Within r²SCAN, La2Co4InGe3 (space group P-4m2) is found to have a lanthanum 5d density of states at the Fermi energy per eV per lanthanum atom of 0.65, a lanthanum 4f density of states at the Fermi energy per eV per lanthanum atom of 0.093, a cobalt 3d density of states at the Fermi energy per eV per cobalt atom of 0.55, an indium 5s density of states at the Fermi energy per eV per indium atom of 0.056, an indium 5p density of states at the Fermi energy per eV per indium atom of 0.26 and a germanium 4s density of states at the Fermi energy per eV per germanium atom of 0.038.
Within r²SCAN, PuNb2O8 (space group C2/m) is found to have a saturation magnetization of 0.17 T.
Within r2SCAN+U shifted to the HSE06 gap, Fe3Cm(BO3)4 (space group R32) is found to have a zero-frequency electronic refractive index of 1.96, a high-frequency dielectric constant ε∞ of 3.82, a refractive index n (λ = 589 nm) of 2.01, a long-wavelength birefringence of 0.076, a birefringence at a wavelength of 589 nm of 0.083 and a νd of 22.
Within r2SCAN+rVV10, C10H21Cl2N3OPt (space group P-1) is found to have a cell volume per atom of 8.9 Å³/atom.
Within r²SCAN, ZrRuSn (space group P-62m) is found to have a Zr 4d PDOS per atom integrated over occupied states of 3.0, an occupied Zr 4d band center relative to the Fermi level of -2.33 eV, a Ru 4d PDOS per atom integrated over occupied states of 7.5, an occupied Ru 4d band center relative to the Fermi level of -2.26 eV, a Sn 5s PDOS per atom integrated over occupied states of 1.3 and an occupied Sn 5s band center relative to the Fermi level of -8.31 eV.
Within r²SCAN, Ba3Cu4Si2 (space group C2/m) is found to have an EFG tensor eigenvalue Vzz for Si of 0.88 ×10²¹ V/m² and an EFG asymmetry parameter η at the Si site of 0.23.
Within r2SCAN+rVV10, Ba3InN (space group C2/m) is found to have a N 2p PDOS per atom integrated over occupied states of 4.7 and an occupied N 2p band center relative to the Fermi level of -1.75 eV.
Within r²SCAN, ThPaSbN2 (space group I4mm) is found to have an energy offset between the first and second valence bands of 0.00 eV.
Mg3P2 (space group P42/nmc) was studied in r2SCAN shifted to the HSE06 gap, where its calculated optical absorption onset relative to Eg equals 0.88 eV, its optical absorption edge at 10 μm⁻¹ (direct transitions only) equals 3.58 eV, its α_dir(589 nm) equals 0.00 per μm and its ideal solar cell efficiency for a 0.5 μm thick absorber with direct absorption only equals 4.1 %.
Within r²SCAN, Pd2CuAu (space group R3m) is found to have a ⟨q_Bader⟩(Pd) of -0.10 e, a ⟨q_Bader⟩(Cu) of 0.25 e and a ⟨q_Bader⟩(Au) of -0.05 e.
RbLiPbCl4 (space group P21/m) was studied in r2SCAN+rVV10, where its ⟨q_Bader⟩(Rb) equals 0.87 e, its ⟨q_Bader⟩(Li) equals 0.89 e, its ⟨q_Bader⟩(Pb) equals 1.35 e and its ⟨q_Bader⟩(Cl) equals -0.78 e.
Nd3FeGaS7 (space group P6_3) was studied in r²SCAN, where its max. spin moment in a sphere (excl. 4f moments) equals 3.36 μ_B, its mean spin-splitting energy over the uppermost 1 eV of the occupied bands equals 0.015 eV, its mean spin splitting ⟨ΔEs⟩ of the empty bands (lowest 1 eV) equals 0.008 eV and its energy of the lowest competing magnetic order relative to the lowest altermagnetic order equals 0.0 meV per magnetic atom.